DFT (PBEsol) gives HgIn2Se2 (R-3m, rhombohedral) (remark: doubtful: it relaxed to a cell whose proportions differ from the given one's by over 8%) a lowest optical phonon at the zone centre (negative if imaginary) of 17.23 cm⁻¹.